DFT results

formula & symmetry & experimental value & method & bulk modulus [GPa] \\
\hline
rhombohedral HfMgTe$_{3}$ & R-3, rhombohedral & - & r2SCAN+rVV10 & 50 \\
Cs2Sc15In15Te32 & R-3m & - & r2SCAN+rVV10 & 37 \\
orthorhombic GeHf$_{2}$Sc$_{2}$SeSi$_{2}$ & Cmcm, orthorhombic & - & r²SCAN & 115 \\
rhombohedral CClTa$_{2}$ & R-3m, rhombohedral & - & r²SCAN & 74 \\
Hg4Cd5ZnTe2S8 & C2 & - & r2SCAN+rVV10 & 58 \\
tetragonal BaGe$_{2}$N$_{4}$Sc$_{6}$ & P4/mmm, tetragonal & - & r²SCAN & 85 \\
cubic CmGa$_{15}$As$_{16}$ & I-43m, cubic & - & r²SCAN & 68 \\
cubic Cu$_{7}$IrPd$_{12}$Pt$_{12}$ & Pm-3m, cubic & - & r²SCAN & 218 \\
tetragonal BiRuTi$_{2}$ & P4/nmm, tetragonal & - & r²SCAN & 41 \\
CuGeSiO5 & P21/m & - & r2SCAN+U+rVV10 & 55 \\
orthorhombic ordered Hg$_{0.4}$Zn$_{0.6}$SnP$_{2}$ & Fdd2, orthorhombic & - & r2SCAN+rVV10 & 73 \\
WO3 & Pmn21 & WO3 (P21/c): bulk modulus 27 GPa & r2SCAN+U & 133 \\
rhombohedral LaNaO$_{2}$ & R-3m, rhombohedral & - & r²SCAN & 95 \\
orthorhombic CoNbP & Pnma, orthorhombic & - & r²SCAN & 247 \\
tetragonal Ge$_{2}$Ir$_{2}$NiZn$_{2}$ & P4/mmm, tetragonal & - & r²SCAN & 172 \\
cubic Ga$_{16}$Os$_{6}$Sc$_{6}$Sn & Fm-3m, cubic & - & r²SCAN & 125 \\